Computed values

With r2SCAN ΔSCF on r2SCAN+rVV10 geometries, we obtain for a surface As atom (bonded to 3 Ga, and to Si of the adsorbate; 0.3 Å below the adsorbate-free surface's top heavy atom) beside the adsorbed product of the step Si2Cl6 → SiCl3* + SiCl3* (SiCl3 = trichlorosilyl) on bare (110) face of GaAs (adsorbate coverage of 0.74 per nm²) (remark: its lab check passed, but had no case like this; its calibration, in a metal, may not carry over; the product may have lower forms) an As 3d5/2 core ionization energy (relative to the vacuum level of the surface with no adsorbate, calibrated using one experimental peak) of 46.43 eV.